When cubic double perovskite strontium aluminum tantalate (+1.2% uniaxial strain along [001]) is calculated with LDA (remark: without LO-TO splitting), the highest zone-center phonon is 876 cm-1.